First-principles data

When N12Nb2Re5W [Amm2] is calculated with DFT (r2SCAN), the theoretical E_g is 0.00 eV.

We ran r2SCAN+rVV10 on the (001) surface plane of BaGa4La3 [Pmmn] and found that its vacuum work function is 2.27 eV.

When Li2Ga2GeS6 [Fdd2] is calculated with hybrid DFT (HSE06), the magnetization M is 0.00 Bohr magnetons per atom.

We ran r2SCAN+U+rVV10 on Cu3O4V [I-42m] and found that its magnetization M is 0.00 Bohr magnetons per atom.

When Cs2Cu2O6SiTi [P2/c] is calculated with r2SCAN+rVV10, the magnetization M is 0.00 Bohr magnetons per atom.

When Sr4Au7 [P2/m] is calculated with r2SCAN+rVV10, the theoretical E_g is 0.00 eV.

When BrIn7MoSb15Sn4Zn4 [P1] is calculated with r2SCAN+rVV10, the incompressibility is 45 GPa.

When 8H-SiC [P63mc] is calculated with hybrid DFT (HSE06), the theoretical smallest direct gap is 4.45 eV, the volumetric mass density is 3.24 g/cc and the signed distance to the hull of all other phases (positive above) is -274 meV per atom. Experiment gives SiC (alpha, wurtzite, P63mc) a density of 3.21 g/cm³ (300 K). Experiment gives SiC (cubic, F-43m) a smallest direct gap of 6.0 eV (300 K).

We ran HSE06, as a correction to r2SCAN+rVV10 on the (001) surface plane of stannite Cu2S4SnZn and found that its ionisation energy (IE) of the most stable crystal face calculated with HSE06 is 5.40 eV and its depth of the HSE06 conduction band minimum below the vacuum level is 4.21 eV. When Cu2S4SnZn (I-4) is measured, the ionisation energy is 5.28 eV (single crystal, XPS).

When Ge4HfTa2Y2 [P4_1] is calculated with DFT (r2SCAN), the average energy of a set of vacancies is 2.27 eV.

We ran DFT (r2SCAN) on RhSiSm2 [Amm2] and found that its V/N is 23.0 Å³ per atom.

We ran r2SCAN+U on CrMoO4 [P21/c] and found that its V/N is 10.6 Å³ per atom.